{"compound": "YZrP2", "space_group": "R-3m", "method": "GGA-PBEsol", "Debye temperature from elastic constants [K]": 464.4}
{"compound": "Na2ScO6Br", "space_group": "R-3", "method": "GGA-PBEsol", "Debye temperature from elastic constants [K]": 631.9}
{"compound": "Sr2La2O2S3", "space_group": "C2/m", "method": "GGA-PBEsol", "Debye temperature from elastic constants [K]": 284.2}
{"compound": "In3Ga2As5", "space_group": "Imm2", "method": "PET-MAD-S 1.6 (machine-learned potential)", "Debye temperature from elastic constants [K]": 265.3}